Simulation summary

Sn5Si3 (space group P-43m)
functional: r2SCAN
Hill shear modulus: 36.19 GPa
Hill-averaged Young's modulus: 89.58 GPa
maximum zone-centre vibrational frequency of the computational cell: 332.2 1/cm
ΔH_mix from the Fd-3m end members Si and Sn: 142.1 meV atom⁻¹

monoclinic CSi6Sn (space group No. 6)
functional: LDA
Hill shear modulus: 68.39 GPa
Hill-averaged Young's modulus: 168.1 GPa
maximum zone-centre vibrational frequency of the computational cell: 748.9 1/cm
VRH Poisson's ratio: 0.229
Vickers hardness (empirical model): 10.33 GPa
polycrystalline P-wave velocity: 7.563 km/s

SnSi3 (space group C2/m)
functional: PET-MAD-S 1.6 (machine-learned potential)
Hill shear modulus: 43.12 GPa
Hill-averaged Young's modulus: 108.0 GPa
VRH Poisson's ratio: 0.252
Vickers hardness (empirical model): 6.511 GPa
polycrystalline P-wave velocity: 6.000 km/s
aggregate shear-wave velocity VS: 3.455 km/s

monoclinic AlAs3GaIn2Sb (space group No. 6)
functional: PET-MAD-S 1.6 (machine-learned potential)
Hill shear modulus: 29.36 GPa
Hill-averaged Young's modulus: 75.09 GPa
maximum zone-centre vibrational frequency of the computational cell: 328.7 1/cm
excess enthalpy over a mechanical mixture of Pm In2Ga2As3Sb and Pm In2Al2As3Sb: -3.600 meV atom⁻¹
VRH Poisson's ratio: 0.279
Vickers hardness (empirical model): 4.433 GPa

ZrSn3GeC3 (space group R3m)
functional: PET-MAD-S 1.6 (machine-learned potential)
Hill shear modulus: 40.26 GPa
Hill-averaged Young's modulus: 107.3 GPa
maximum zone-centre vibrational frequency of the computational cell: 614.4 1/cm
excess enthalpy over a mechanical mixture of P-43m Sn4GeC3 and P-43m Zr4GeC3: 41.30 meV atom⁻¹

WMoO4 (space group Cmmm)
functional: PET-OMAD-S (machine-learned potential)
Hill shear modulus: 128.6 GPa
Hill-averaged Young's modulus: 334.2 GPa
VRH Poisson's ratio: 0.299
polycrystalline P-wave velocity: 7.173 km/s
aggregate shear-wave velocity VS: 3.840 km/s
θD from the mean sound velocity: 575.7 K

Ru2CoNi3Al6 (space group Cmmm)
functional: SevenNet-l3i5 (machine-learned potential)
Hill shear modulus: 56.38 GPa
Hill-averaged Young's modulus: 154.1 GPa
VRH Poisson's ratio: 0.367
polycrystalline P-wave velocity: 6.370 km/s
aggregate shear-wave velocity VS: 2.922 km/s
θD from the mean sound velocity: 421.8 K

Mo4S7Se (space group P3m1)
functional: GFN1-xTB (tight binding)
remark: doubtful: it relaxed to a cell whose proportions differ from the given one's by over 8%
Hill shear modulus: 23.69 GPa
Hill-averaged Young's modulus: 61.68 GPa
elastic stiffness coefficient c11: 145.7 GPa
elastic stiffness coefficient c12: 41.78 GPa

orthorhombic AlAs3GaIn (space group No. 44)
functional: PET-OMAD-S (machine-learned potential)
Hill shear modulus: 30.32 GPa
Hill-averaged Young's modulus: 78.05 GPa

rhombohedral C2SiTi (space group No. 160)
functional: MACE-MPA-0 (machine-learned potential)
Hill shear modulus: 59.41 GPa
Hill-averaged Young's modulus: 158.4 GPa
elastic stiffness coefficient c11: 285.9 GPa
elastic stiffness coefficient c12: 155.3 GPa
elastic stiffness coefficient c13: 85.40 GPa
elastic stiffness coefficient c33: 230.1 GPa

monoclinic AlGaN3Y (space group No. 9)
functional: PET-OMat-S+D3(BJ) (machine-learned potential)
Hill shear modulus: 69.27 GPa
Hill-averaged Young's modulus: 181.7 GPa

monoclinic As6GaIn5 (space group No. 8)
functional: PET-OMat-S+D3(BJ) (machine-learned potential)
Hill shear modulus: 26.24 GPa
Hill-averaged Young's modulus: 68.07 GPa
VRH Poisson's ratio: 0.297
Vickers hardness (empirical model): 3.962 GPa
polycrystalline P-wave velocity: 4.072 km/s
aggregate shear-wave velocity VS: 2.188 km/s

monoclinic Hg3SSeTe2Zn (space group No. 8)
functional: PET-OMAD-S (machine-learned potential)
Hill shear modulus: 14.86 GPa
Hill-averaged Young's modulus: 40.41 GPa
maximum zone-centre vibrational frequency of the computational cell: 252.8 1/cm
excess enthalpy over a mechanical mixture of Cm Hg3ZnSe2Te2 and Cm Hg3ZnS2Te2: 2.650 meV atom⁻¹
VRH Poisson's ratio: 0.360
polycrystalline P-wave velocity: 3.022 km/s

Pt4SiGe3 (space group Pm)
functional: PET-OMat-S (machine-learned potential)
Hill shear modulus: 45.96 GPa
Hill-averaged Young's modulus: 125.0 GPa
VRH Poisson's ratio: 0.360

triclinic O8SiSnTiZr (space group No. 2)
functional: MACE-MPA-0 (machine-learned potential)
Hill shear modulus: 106.3 GPa
Hill-averaged Young's modulus: 272.7 GPa
maximum zone-centre vibrational frequency of the computational cell: 783.8 1/cm
VRH Poisson's ratio: 0.282
polycrystalline P-wave velocity: 8.222 km/s
aggregate shear-wave velocity VS: 4.530 km/s

rhombohedral HfMg2O6Sn (space group No. 146)
functional: SevenNet-0 (machine-learned potential)
Hill shear modulus: 79.20 GPa
Hill-averaged Young's modulus: 203.3 GPa
elastic stiffness coefficient c11: 269.1 GPa
elastic stiffness coefficient c12: 114.2 GPa
elastic stiffness coefficient c13: 101.3 GPa
elastic stiffness coefficient c33: 239.7 GPa